Simulation summary

* PbTiO3 (space group C2/m): SevenNet-0 (machine-learned potential) formation energy -2.32 eV/atom; vs experimental value: PbTiO3 (P4mm): formation enthalpy = -1195 kJ/mol (298 K)
* Cd5ZnSe5Te (space group Pmm2), In substituting for Cd (site 5 of 5), 1 in 10: r²SCAN (remark: doubtful) net spin moment of the cell 0.115 μB, largest spin moment on one atom 0.029 μB
* BeGeN2, thin film exposing the (110) face, ~7 Å thick, indexed on the ordered crystal's axes, outermost Be replaced by Cd: HSE06 theoretical smallest direct gap 1.899 eV
* ordered Cs2CaCl2I1.5Br0.5 (space group Amm2, No. 38): GGA-PBEsol volume 38.7 Å³/atom
* SrTiSb2 (space group R-3m, No. 166), (11-20) surface plane, film 4.1 angstroms in thickness: GGA-PBEsol theoretical smallest direct gap 0.704 eV
* niobium oxide arsenate (space group P4/n, No. 85), (100) surface plane, film 13.2 angstroms in thickness: MS0 electron affinity 5.10 eV
* Cs4TeHI (space group I4mm, No. 107): GGA-PBEsol formation energy -0.98 eV/atom
* Ru5Ge (space group P2/m, No. 10): GGA-PBEsol density of states within about 0.4 eV of the Fermi level 1.056 states/eV per atom